{"compound": "orthorhombic Ho₂ReC₂ (holmium rhenium carbide)", "space_group": "Pnma, no. 62", "method": "r2SCAN", "Ho 5d PDOS at E_F (states/eV/Ho atom)": 0.42, "Re 5d PDOS at E_F (states/eV/Re atom)": 0.46, "C 2p PDOS at E_F (states/eV/C atom)": 0.13}
{"compound": "tetragonal ordered Hf₀.₅Ti₀.₅Rh₂Zn", "space_group": "P4/mmm, no. 123", "method": "r2SCAN", "Hf 5d PDOS at E_F (states/eV/Hf atom)": 0.15, "Ti 3d PDOS at E_F (states/eV/Ti atom)": 0.29, "Rh 4d PDOS at E_F (states/eV/Rh atom)": 0.095, "Zn 3d PDOS at E_F (states/eV/Zn atom)": 0.003}
{"compound": "hexagonal intermetallic Pd₂TiIn", "space_group": "P6₃/mmc, no. 194", "method": "r2SCAN", "Pd 4d PDOS at E_F (states/eV/Pd atom)": 0.12, "Ti 3d PDOS at E_F (states/eV/Ti atom)": 0.62, "In 5s PDOS at E_F (states/eV/In atom)": 0.013, "In 5p PDOS at E_F (states/eV/In atom)": 0.24}
{"compound": "cubic manganese mononitride (MnN)", "space_group": "F4̄3m, no. 216", "method": "r2SCAN", "Mn 3d PDOS at E_F (states/eV/Mn atom)": 0.86, "N 2p PDOS at E_F (states/eV/N atom)": 0.45}
{"compound": "ScPdAl3", "space_group": "Pnma", "method": "r2SCAN", "Sc 3d PDOS at E_F (states/eV/Sc atom)": 0.96, "Pd 4d PDOS at E_F (states/eV/Pd atom)": 0.15, "Al 3p PDOS at E_F (states/eV/Al atom)": 0.28}
{"compound": "Ca2RhGa6", "space_group": "C2/m", "method": "r2SCAN", "Ca 3d PDOS at E_F (states/eV/Ca atom)": 0.20, "Rh 4d PDOS at E_F (states/eV/Rh atom)": 0.26, "Ga 4s PDOS at E_F (states/eV/Ga atom)": 0.026, "Ga 4p PDOS at E_F (states/eV/Ga atom)": 0.21}
{"compound": "orthorhombic ordered TiGe₀.₅Si₀.₅", "space_group": "Amm2, no. 38", "method": "r2SCAN", "Ti 3d PDOS at E_F (states/eV/Ti atom)": 0.53, "Ge 4s PDOS at E_F (states/eV/Ge atom)": 0.004, "Ge 4p PDOS at E_F (states/eV/Ge atom)": 0.046, "Si 3p PDOS at E_F (states/eV/Si atom)": 0.057}
{"compound": "tetragonal La₅P₄F", "space_group": "I4, no. 79", "method": "r2SCAN+rVV10", "La 5d PDOS at E_F (states/eV/La atom)": 0.51, "La 4f PDOS at E_F (states/eV/La atom)": 0.071, "P 3p PDOS at E_F (states/eV/P atom)": 0.066, "F 2p PDOS at E_F (states/eV/F atom)": 0.022}